Crystal & Case & Theory & Remark & Minimum principal strain of the electrode matched to the film (tensile positive) [%] & Principal strain ε$_{max}$ of the electrode constrained to the film lattice (negative if compressive) [%] \\
\hline
polar Pca2_1 HfO$_{2}$(001) slab between the Ta faces of two TaN(111) electrodes shorted together & 8 cation planes thick, rock-salt TaN strained to fit the film, abrupt single-domain model, polarization counted from cubic fluorite & r2SCAN+rVV10 & not checked against measurements & -3.1 & -2.8 \\
a shorted capacitor of wurtzite Al0.75Sc0.25N (0001) between Ti-ended TiB2(0001) electrodes & 8 cation planes thick, ordered alloy with zigzag chains of the rarer cation, AlB2-type TiB2 strained to fit the film, abrupt single-domain model & r2SCAN+rVV10 & not checked against measurements & 6.1 & 6.8 \\
polar tetragonal (P4mm) PbTiO$_{3}$(001) slab between the (001) faces of two short-circuited platinum electrodes & 17 cation planes thick, ending in PbO, at -2% biaxial strain, fcc Pt strained to fit the film, abrupt single-domain model & r2SCAN+rVV10 & not checked against measurements & -3.4 & -3.4 \\
Ta(111)/w-Al$_{0.67}$Sc$_{0.33}$N(0001)/Ta(111) capacitor in short circuit & 8 cation planes thick, ordered alloy with zigzag chains of the rarer cation, bcc Ta strained to fit the film, single domain & r2SCAN+rVV10 & not checked against measurements & 4.8 & 5.3 \\
polar tetragonal (P4mm) BaTiO$_{3}$(001) slab between the (001) faces of two short-circuited iron electrodes & 17 cation planes thick, ending in TiO2, bcc Fe strained to fit the film, abrupt single-domain model & r2SCAN+rVV10 & not checked against measurements & -1.9 & -1.9 \\
Ru(0001)/m-Hf$_{0.5}$Zr$_{0.5}$O$_{2}$(001) (P21/c)/Ru(0001) capacitor under short-circuit boundary conditions & 8 cation planes thick, ordered alloy, clamped to the polar phase's lattice, twofold axis a along the polar phase's long axis, hcp Ru strained to fit the film, abrupt single-domain model & r2SCAN+rVV10 & not checked against measurements & -5.9 & 2.7 \\
polar Pca2_1 HfO$_{2}$(001) slab between the C faces of two TaC(111) electrodes shorted together & 8 cation planes thick, rock-salt TaC strained to fit the film, single domain, polarization counted from cubic fluorite & r2SCAN+rVV10 & not checked against measurements & -4.5 & -4.3 \\
polar tetragonal (P4mm) KNbO$_{3}$(001) slab between the (001) faces of two short-circuited palladium electrodes & 17 cation planes thick, ending in NbO2, fcc Pd strained to fit the film, abrupt single-domain model & r2SCAN+rVV10 & not checked against measurements & 1.8 & 1.8 \\
a shorted capacitor of polar (Pca21) Hf0.5Zr0.5O2 (001) between Rh(001) electrodes & 8 cation planes thick, ordered alloy, fcc Rh strained to fit the film, abrupt single-domain model, polarization counted from cubic fluorite & r2SCAN+rVV10 & not checked against measurements & -6.2 & -2.3 \\
a shorted capacitor of tetragonal (P4mm) BaTiO3 (001) between TiN(001) electrodes & 17 cation planes thick, ending in TiO2, rock-salt TiN strained to fit the film, abrupt single-domain model & r2SCAN+rVV10 & not checked against measurements & -6.1 & -6.1 \\
polar tetragonal (P4mm) BaTiO$_{3}$(001) slab between the (001) faces of two short-circuited platinum electrodes & 13 cation planes thick, ending in TiO2, fcc Pt strained to fit the film, abrupt single-domain model & r2SCAN+rVV10 & not checked against measurements & 0.8 & 0.8 \\